Q: What does OFR2 give for tetragonal Fe3CoNi4 in P4/mmm (remark: doubtful: it includes the strain energy of another functional's geometry)?
A: The energy of formation is -0.05 eV/atom.

Q: What does r2SCAN meta-GGA give for triclinic CdGaAlSe3Te in P1?
A: The energy of formation is -0.76 eV/atom.

Task: estimate the r2SCAN meta-GGA result for orthorhombic Hf2TaTiO8 in C222.
Answer: energy of formation -3.52 eV/atom

Q: What does DFT (PBEsol) give for tetragonal ZrTa2Si2 in P4/mbm?
A: The energy of formation is -0.70 eV/atom.

Q: What does r2SCAN meta-GGA give for orthorhombic MnCu5 in Cmmm?
A: The energy of formation is -0.01 eV/atom.

Q: What does r²SCAN+D3(BJ) give for CuSF in C2/m?
A: The energy of formation is -0.80 eV/atom.

Q: What does r²SCAN+rVV10 give for tetragonal MnCo2Ni in P4/mmm (remark: not the ground state; doubtful)?
A: The energy of formation is 0.32 eV/atom.

Task: estimate the DFT (PBEsol) result for Mg3Cd2S2Te3 in Cm.
Answer: energy of formation -0.78 eV/atom

Task: estimate the DFT-LDA result for tetragonal Pt2B in P4/mmm (remark: doubtful: it includes the strain energy of another functional's geometry).
Answer: energy of formation -0.08 eV/atom

Task: estimate the vdW-DF2 result for tetragonal PdPtAuZn in I4/mmm.
Answer: energy of formation -0.30 eV/atom

Q: What does MACE-MPA-0 (machine-learned potential) give for Ge2Si7C in Imm2?
A: The energy of formation is 0.19 eV/atom.

Task: estimate the r2SCAN meta-GGA result for cubic AuCuSb in P2_13.
Answer: energy of formation 0.03 eV/atom